First-principles data

When HfO2 (orthorhombic, Pca21, polar) with 3.12% of the anions replaced by N and 3.12% by H (stress-free, Hf32O60N2H2 cell, lowest unconstrained path found for polarization reversal in 32 formula units) is calculated with r²SCAN (remark: not checked against measurements), the switching barrier is 63.2 meV per formula unit. We ran HSE06 on S_O-V_O in zircon-type HfSiO4 (in the lowest form on its migration path) (remark: not checked against measurements) and found that its relaxation volume (charge 0) is 7.0 Å³. When Sr_Hf-Y_Hf in o-HfO2 (space group Pca21) (in its lowest form at each charge) is calculated with DD-r2SCAN (remark: not checked against measurements), the lowest principal value of the elastic dipole (positive if it expands the crystal) (charge -1, Fermi level at the valence band top) is 24.5 eV, the middle principal value of the elastic dipole (positive if it expands the crystal) (charge -1, Fermi level at the valence band top) is 29.2 eV and the highest principal value of the elastic dipole (positive if it expands the crystal) (charge -1, Fermi level at the valence band top) is 34.8 eV. We ran HSE06 on Na_Al in w-AlN (net spin 3 μB at charge +1 and 2 μB at charge 0) (remark: the spin is unsure) and found that its transition level above valence band (+1/0) is 0.90 eV and its transition level below conduction band (+1/0) is 4.69 eV.